Calculated properties

At the GGA-PBEsol level, Sc₃Pt₄In (#166) shows an average DOS within approximately ±0.2 eV of the Fermi level of 0.489 states/eV per atom, a G_VRH of 36.28 GPa, a VRH-averaged elastic modulus E of 100.8 GPa, a C11 of 223.8 GPa, a C12 of 132.8 GPa and a C13 of 107.7 GPa.

According to GGA-PBEsol, a (010) slab of MnB₄ (approximately 11 Å thick) has a spin polarization ratio near the Fermi energy of 19.40 % and a largest local magnetic moment (spin contribution) of 0.474 Bohr magnetons.

According to HISS, the (001) surface of Pt5Ni7 (C2/m) (16.4 Å film) (remark: doubtful: it includes the strain energy of another functional's geometry) has a surface formation energy of 1.88 J m⁻².

At the PET-OMat-S (machine-learned potential) level, iridium on the rhodium site (Ir_Rh) (site 2 of 2) in SrRh₂P₂ (#154) (site fraction 1/12) shows a ΔE_sub of 0.15 eV.

At the PET-MAD-S 1.6 (machine-learned potential) level, K4HfTi3S8 (R-3m) shows an enthalpy of formation of -1.64 eV per atom.

At the PET-OMat-S (machine-learned potential) level, Nb₂Mo₆C₃N₅ (#156) shows a C44 of 199.8 GPa and a ν (Hill average) of 0.250.

At the PET-MAD-S 1.6 (machine-learned potential) level, Au₃CuGa₂ (#59) shows a bulk modulus K of 98 GPa.

At the r²SCAN level, the (100) surface plane of ordered GeS₀.₅Te₀.₅ (#11) (thickness t = 17.3 Å) shows a CBM depth below vacuum of 3.57 eV.

According to LDA, La₂CuSi (#160) (remark: doubtful: it includes the strain energy of another functional's geometry) has an enthalpy of formation of -0.35 eV per atom.

At the SevenNet-l3i5 (machine-learned potential) level, LaMnSbO₆ (#149) shows an average volume per atom of 13.6 Å^3/atom.

According to r²SCAN+SOC, the (10-10) surface of Hf2As (P-62m) (12.5 Å film) has a surface formation energy of 1.47 J m⁻².

At the r²SCAN level, Ir₂CoGa₄ (#166) shows an a-axis length of 4.186 Å and a unit-cell parameter c of 20.09 Å.

According to r²SCAN, Sr₆Ca₆SnSi₅ (#174) has an enthalpy of formation of -0.54 eV per atom.

At the r²SCAN level, Ag substituting for Be in BeZn3Te4 (P3m1) (1 in 4) shows an a-axis length of 4.257 Å, a unit-cell parameter c of 14.08 Å, a doped-site bond distance d_avg, averaged over the 4 nearest neighbours of 2.739 Å and a ΔV_atom/V_atom of 1.681 %.

According to PET-OMat-S (machine-learned potential), Cu substituting for Zn in a sheet of ZnIn2Se4 (1 in 4) has a ΔE_sub of 1.41 eV.

According to HISS, the (110) surface plane of zincblende ZnPo (thickness t = 15.5 Å) has a CBM depth below vacuum of 3.93 eV.

According to r²SCAN, arsenic on the selenium site (As_Se) in Cd₂SnS₂Se (#156) (site fraction 1/4) has a ΔE_sub of 1.14 eV.

According to r²SCAN, a neutral indium vacancy defect (v_In) (site 2 of 7) in In₇PAsSb₅ (#1) (28 atoms/cell) has a mean radial displacement of the defect's first coordination shell (positive outward) of -0.448 Å and a maximum host-atom displacement Δr_max of 0.699 Å.

According to PET-OMAD-S (machine-learned potential), Cu4Al2InBS8 (C2) has an enthalpy of formation of -0.61 eV per atom.

According to AK13, MgCd₅S₆ (#156) has a calculated widest band gap in the vicinity of the Fermi level of 3.009 eV and a calculated occupied-unoccupied gap of 3.009 eV.

According to GGA-PBEsol, AgAuN₂O₆ (#3) has an average electron effective mass of 1.64 m_0.

According to r²SCAN, ordered Zr₀.₅Ti₀.₅Fe (#123) has an a-axis length of 3.047 Å and a unit-cell parameter c of 6.120 Å.

According to GGA-PBEsol, a (001) slab of AgNiO₂ (around 7 Å in thickness, indices relative to the ordered structure's axes) has an a-axis length of 2.886 Å, a b of 6.413 Å, an average nearest-neighbor distance of 1.911 Å and a thickness excluding van der Waals radii of 5.759 Å.

At the GGA-PBEsol level, Ag₂CdGeTe₄ (#82) shows an enthalpy of formation of -0.11 eV per atom.